compound	space group	system	functional	remark	result
CdZn2SeTe2	P2, no. 3	[010] axis strained uniaxially by +1.2%	HSE06	-	a 4.164 Å; b-axis length 9.873 Å; unit-cell edge length c 4.300 Å; density 6.132 g/cm3; mean NN distance 2.641 Å; minimum distance from Te to its nearest neighbors 2.669 Å
Mn3Co4Pb	I4/mmm	-	HSE06	doubtful	ΔEf -0.03 eV atom⁻¹